bare Cu(111), reaction Ru(tmm)(CO)3 → Ru(CO)3* + tmm* (Ru(tmm)(CO)3 = tricarbonyl(trimethylenemethane)ruthenium) at a full inhibitor layer of butyltrihydroxysilane (bound by Si(nBu)(OH)3 → SiC4H11O3* + ½ H2; 5.4 per nm²), less one molecule per cell,, 1.48 nm² cell, gas at 10 Pa; transition-state theory on r2SCAN+rVV10 (remark: not checked against measurements; a lower path may exist; a surface atom is drawn up, over an unknown barrier; from a constrained structure, not a true saddle; its electronic state is in doubt; the inhibitors move aside, over an unknown barrier; the reference layer relaxed to a lower form; with estimated vibrations); kB T² d ln k/dT for the reaction from the adsorbed state at 250 °C 4.08 eV; log10 of the pre-exponential factor for the reaction from the adsorbed state in s⁻¹ at 250 °C 13.3; log10 k_fwd (k_fwd in s⁻¹, adsorbed reactant) at 250 °C -26.0; log10 of the fraction of impinging molecules that react at 250 °C -40.5
amorphous HfO2 with 6.7 OH/nm², reaction O-H* + ZrCp(NMe2)3 → O-Zr(C5H5)(NMe2)2* + HNMe2 (ZrCp(NMe2)3 = (cyclopentadienyl)tris(dimethylamido)zirconium) at a full inhibitor layer of (dimethylamino)trimethylsilane (bound by SiMe3(NMe2) + H* → SiC3H9* + C2H7N; 2.5 per nm²), less one molecule per cell,, 1.19 nm² supercell, gas pressure 10 Pa; transition-state theory on HSE06-D3(BJ)//r2SCAN+rVV10 (remark: not checked against measurements; a higher saddle may lie on the way; an unconfirmed saddle; one patch of a glass that a learned potential made; with estimated vibrations); kB T² d ln k/dT for the reaction from the adsorbed state at 250 °C 0.64 eV; log10 k_fwd (k_fwd in s⁻¹, adsorbed reactant) at 250 °C 2.9; log10 of the backward rate constant (s⁻¹) at 250 °C 6.9; log10 of the fraction of impinging molecules that react at 250 °C -4.5
clean tungsten (110) surface, reaction HfCp(NMe2)3 → C11H22HfN3* + H* (by C-H scission; HfCp(NMe2)3 = (cyclopentadienyl)tris(dimethylamido)hafnium) at a full inhibitor layer of 1-octanethiol (bound by OctSH → C8H17S* + ½ H2; 6.1 per nm²), less one molecule per cell,, 1.48 nm² supercell, gas pressure 10 Pa; transition-state theory on optB88-vdW//r2SCAN+rVV10 (remark: not checked against measurements; from a constrained structure, not a true saddle; with estimated vibrations); kB T² d ln k/dT for the reaction from the adsorbed state at 250 °C 4.96 eV; log10 k_fwd (k_fwd in s⁻¹, adsorbed reactant) at 250 °C -39.6; log10 of the fraction of impinging molecules that react at 250 °C -52.0
amorphous SiO2 with 4.1 OH per nm², reaction O-H* + MoCl5 → O-MoCl4* + HCl at a full inhibitor layer of (dimethylamino)dimethyl(octyl)silane (bound by SiMe2(nOct)(NMe2) + H* → SiC10H23* + C2H7N; 2.8 per nm²), less one molecule per cell,, 1.45 nm² cell, gas at 10 Pa; transition-state theory on optB88-vdW//r2SCAN+rVV10 (remark: not checked against measurements; one patch of a glass that a learned potential made; the reference layer relaxed to a lower form; the slab has a lower form; with estimated vibrations); kB T² d ln k/dT for the reaction from the adsorbed state at 400 °C 0.64 eV; log10 k_fwd (k_fwd in s⁻¹, adsorbed reactant) at 400 °C 5.8; log10 of the backward rate constant (s⁻¹) at 400 °C 9.8; log10 of the fraction of impinging molecules that react at 400 °C -5.1
bare Ru(10-10), reaction Ru(EtCp)2 → C14H17Ru* + H* (by C-H scission; Ru(EtCp)2 = bis(ethylcyclopentadienyl)ruthenium), 0.92 nm² cell, gas at 10 Pa; transition-state theory on rev-vdW-DF2//r2SCAN+rVV10 (remark: this method missed its lab check on sticking probabilities; crowded by its periodic images; its electronic state is in doubt; r2SCAN+rVV10's magnetism here may be an artefact; the adsorbed molecule has a nearly broken bond); kB T² d ln k/dT for the reaction from the adsorbed state at 250 °C 0.21 eV; log10 k_fwd (k_fwd in s⁻¹, adsorbed reactant) at 250 °C 11.2
TiN(111), with a full layer of F in the places of the next N, reaction F* + MoCl5 → Cl* + MoFCl4, 0.93 nm² cell, gas at 10 Pa; transition-state theory on r2SCAN+rVV10 (remark: this method missed its lab check on sticking probabilities; an approximate top, which may be no true saddle; with estimated vibrations); kB T² d ln k/dT for the reaction from the adsorbed state at 250 °C 0.92 eV; log10 of the pre-exponential factor for the reaction from the adsorbed state in s⁻¹ at 250 °C 11.8; log10 k_fwd (k_fwd in s⁻¹, adsorbed reactant) at 250 °C 2.9; log10 of the backward rate constant (s⁻¹) at 250 °C -0.3; log10 of the fraction of impinging molecules that react at 250 °C -6.9